Compound & Space group & System & Theory & Remark & Result \\
\hline
LiY2RuO6 & P21/c & - & r2SCAN & doubtful & effective mass of electrons 1.92 m0 \\
MgIn2Se2S2 & C2 & - & LDA & - & hole effective mass m_h* harmonically averaged over directions 0.340 m0 \\
Sc₃HfAg₄ & I4/mmm & 42% unlike-species pairs, I4/mmm ordering & TM & - & calculated E_g 0.00 eV \\
MnGaNO & Pca2₁ & - & AM05 & not the ground state & onset of the high-absorption region (α ≥ 10/μm) 3.266 eV; 589 nm reflectivity 18.22 %; k at 589 nm 0.198; index of refraction n for 193 nm light 2.142; k at 193 nm 1.188 \\
RuNi₂Ga & P4/mmm & - & HISS & doubtful & net magnetization 0.76 μB per atom \\
TiSn₃S₄Te₄ & C2 & - & r2SCAN & - & average volume per atom 28.0 Å3/atom \\
PdCo₂Ni₂Si₁₀ & R3m & pressure: 3 GPa & r2SCAN & - & average volume per atom 13.1 Å3/atom \\
Co₂Pd₃Ni₃ & Pmmm & - & HISS & doubtful: the cell isn't fully relaxed & calculated E_g 0.00 eV \\
Ir3CuAl3 & R3m & - & SevenNet-0 (machine-learned potential) & without LO-TO splitting & highest optical phonon frequency at Γ 419 cm-1 \\
KNa2AsO4 & I222 & on the lattice of KAg2AsO4 & HSE06 & - & calculated E_g 5.22 eV \\
CuCd₂InS₄ & Cm & - & PBEsol & - & average volume per atom 22.7 Å3/atom \\
SrIn₂SnO₆ & R3̄ & biaxially strained by -0.5% in the (0001) plane & PBEsol & - & strain energy E_s 0.803 meV per atom; avg. in-plane stress (+ = tension) -1.435 GPa \\
YInOSe₂ & P4/nmm & - & MACE-MPA-0 (machine-learned potential) & without LO-TO splitting & highest optical phonon frequency at Γ 452 cm-1 \\
BiCrI₆ & C2 & - & rVV10 & - & largest atomic spin magnetic moment 3.027 μ_B \\
V5Si3 & I4/mcm & - & LDA & - & density of electronic states g(E) within roughly 0.4 eV on either side of the Fermi level 0.775 states/eV per atom \\
ScPd₄ZnGa₂ & P4/mmm & 100% unlike-species pairs, P4/mmm ordering & PBEsol+DMFT & - & maximum dynamically screened moment of a d shell in the paramagnetic state 0.010 μ_B; largest unscreened (instantaneous) d-shell local moment 0.705 μ_B; quasiparticle mass renormalisation 1.012 \\
Ti₄CrPt₃ & P4/mmm & - & PBEsol & - & ΔH_f -0.69 eV/atom \\
Sc₅CoGa₄ & P4/mmm & biaxially strained by -2% in the (001) plane & MS-PBEl & - & density of electronic states g(E) within roughly 0.2 eV on either side of the Fermi level 0.393 states/eV per atom; spin polarization P close to the Fermi level 11.79 %; largest atomic spin magnetic moment 1.281 μ_B \\
La₈O₈Te₃S & P4/mmm & - & SG4 & doubtful & hole effective mass m_h* harmonically averaged over directions 0.554 m0 \\
RbLi2AsCl6 & R-3 & - & PBEsol & - & elastic constant C33 25.79 GPa; elastic constant C44 5.29 GPa; ν_H 0.278; v_L (polycrystal) 3.409 km s⁻¹; transverse acoustic velocity v_T in polycrystalline form 1.891 km s⁻¹; elastic Debye temperature θ_D 209.6 K \\
Cd₂Zn₃Ga₃ & R32 & - & PET-OMAD-S (machine-learned potential) & - & bulk modulus B_0 63 GPa \\
InGeS₃ & P3̄1m & - & r2SCAN+rVV10 & - & effective mass of electrons 0.20 m0 \\
LuZrSbO₆ & P312 & - & r2SCAN & - & G_Hill 79.48 GPa; E_Hill 204.9 GPa; elastic constant C11 309.5 GPa; elastic constant C12 144.3 GPa; elastic constant C13 110.1 GPa \\
copper indium diselenide (CuInSe₂) & R3̄m & biaxially strained by -1.5% in the (0001) plane & HSE06 & - & density of electronic states g(E) within roughly 0.2 eV on either side of the Fermi level 0.250 states/eV per atom; Fermi velocity averaged over the Fermi surface 3.990 10⁵ m/s; strain energy E_s 3.898 meV per atom; avg. in-plane stress (+ = tension) -2.048 GPa \\